First-principles data

Task: estimate the DFT (r2SCAN) result for a (110) film of Fe2CuAl3 (about 8 Å thick, with Au for the outermost Cu).
Answer: magnetization M 0.36 Bohr magnetons per atom

Task: estimate the DFT (r2SCAN) result for a Zr₂HfN(100) slab (space group Immm) (9.9 Å film).
Answer: theoretical Eg 0.00 eV

Task: estimate the DFT-PBEsol result for a Ce₂N₂Se(11-20) slab (space group P-3m1) (3.9 Å film).
Answer: theoretical Eg 1.20 eV

Q: What does DFT (r2SCAN) give for a neutral Cu monovacancy (V_{Cu}) in CuAu₃Ba₂ (space group Fmmm) (36-atom cell)?
A: The average outward relaxation of the first-neighbor shell around the defect is 0.062 Å and the maximum displacement of a host atom from its unrelaxed position is 0.086 Å.

Q: What does DFT-PBEsol give for CuScMg₂ (space group P4mm)?
A: The single-crystal elastic constant C33 is 68.75 GPa, the single-crystal elastic constant C44 is 47.41 GPa and the νH is 0.244.

Q: What does DFT (r2SCAN) give for a neutral Ni vacancy in MnFe4Co2Ni (space group I4/mmm) (32-atom cell)?
A: The average outward relaxation of the first-neighbor shell around the defect is -0.107 Å and the maximum displacement of a host atom from its unrelaxed position is 0.107 Å.

Q: What does rVV10 give for Fe substituting for Sb (next to 3 Se and 3 Te) in Sb2Se2Te (space group R3m) (1 in 14)?
A: The total spin moment per cell is 5 μB and the largest local spin magnetic moment μ_spin is 3.463 μB.

Task: estimate the DFT (r2SCAN) result for InCdRbCl₆ (space group P312) (remark: doubtful).
Answer: reciprocal of the direction-averaged inverse hole effective mass 7.533 m0

Task: estimate the HSE12s result for an Ir₂Fe(100) slab (space group C2/m) (18.6 Å film) (remark: not the ground state).
Answer: magnetization M 1.46 Bohr magnetons per atom

Q: What does DFT (r2SCAN) give for Ge substituting for As in K2Ca2PAs (space group P4mm) (1 in 4)?
A: The total spin moment per cell is 1 μB and the largest local spin magnetic moment μ_spin is 0.432 μB.

Task: estimate the DFT-PBEsol result for neutral interstitial Ti (Tiᵢ) in AlTi₅HfC₃ (space group R3m) (40-atom cell, from the pure elements).
Answer: formation energy 3.82 eV

When AlAu4 (P213) is measured, the band gap is 0 eV (a metal, no gap).
Task: estimate the hybrid DFT (HSE06) result for AlAu₄ (space group P2₁3).
Answer: theoretical Eg 0.00 eV

Task: estimate the DFT-PBEsol result for the (001) facet of thallium(I) astatide (TlAt) (space group Fm-3m) (14.0 Å film).
Answer: theoretical Eg 1.66 eV

Task: estimate the HSE03 result for Zn₂AgBO₄ (space group I-42m).
Answer: theoretical direct band gap 2.824 eV

Q: What does DFT-PBEsol give for TaCs₃O₄ (space group I-42m)?
A: The Debye temperature from elastic constants is 134.3 K.

Task: estimate the hybrid DFT (HSE06) result for Co substituting for Pt in PtAu3 (space group P-6m2) (1 in 9) (remark: doubtful: the run may have ended in a false, metastable or unconverged electronic or spin state).
Answer: spin polarization near the Fermi level -4.66 %, total spin moment per cell 3.626 μB and largest local spin magnetic moment μ_spin 2.452 μB